Simulation summary

Q: What does r2SCAN meta-GGA give for orthorhombic AgK2F3 (space group Immm)?
A: The E_above_hull is 29 meV atom⁻¹, the cohesive energy (E_coh) is 3.52 eV/atom and the ρ_calc is 3.90 g cm⁻³.